Calculated properties

Compound	Space group	System	Functional	Remark	Result
MgYAu₂Zn₂	P-3m1, trigonal	(11-20)-oriented surface, 4.4 Å thick film	r²SCAN	-	mean nearest-neighbour distance 2.729 Å; geometric slab thickness excluding atomic radii 2.638 Å; closest atom–atom distance 2.665 Å
M'-LuTaO4	P2/c	-	HSE06@PBE	-	calculated band gap 6.04 eV
Mg2VRh5B2	P4/mbm	Ti substituting for V, 1 in 4	r2SCAN+rVV10	-	N(E) within ~0.4 eV of E_F 0.302 states/eV per atom; spin polarisation in the vicinity of the Fermi level 17.10 %; maximum spin magnetic moment on a single atom 0.734 μ_B
ZrTa₂WC₄	I-4m2, tetragonal	-	BEEF-vdW	doubtful: it includes the strain energy of another functional's geometry	formation energy -0.49 eV/atom